Computed values

According to DFT-PBEsol, AlGaNi$_{2}$ (#225) has a lowest optical phonon frequency at Γ (imaginary shown as negative) of 161.3 cm-1.
According to DFT-PBEsol, α-quartz GeO$_{2}$ (#154) (at 1.5 GPa) has a lowest optical phonon frequency at Γ (imaginary shown as negative) of 120.8 cm-1.
At the DFT-PBE level, Sr2MgWO6 (I4/m) (+2% biaxial strain in the (001) plane, other dimensions held) shows a lowest optical phonon frequency at Γ (imaginary shown as negative) of -55.66 cm-1.
According to DFT-PBEsol, SrH$_{2}$ (#225) has a lowest optical phonon frequency at Γ (imaginary shown as negative) of 627.3 cm-1, an average ε$_{∞}$ of 3.825, a polarization-averaged long-wavelength refractive index of 1.956 and a birefringence Δn (n$_{e}$ − n$_{o}$) of 0.000.